First-principles data

Compound; Symmetry; System; Functional; Remark; Softest optical mode frequency at q = 0 (negative if unstable) [cm⁻¹]
Al2 Co1 Rh1; P4/mmm; -1.5% [100] uniaxial strain; MACE-MPA-0 (machine-learned potential); -; 171.1
Sb4Se3Te3; C2; -; PET-OMAD-S (machine-learned potential); -; 30.77
ordered SnS₁.₂₅Se₀.₇₅; Cm; -; PET-OMat-S (machine-learned potential); -; 57.73
Mo1 Re1 S8 W2; Imm2; -; GFN1-xTB (tight binding); doubtful: it relaxed to a cell whose proportions differ from the given one's by over 8%; 20.37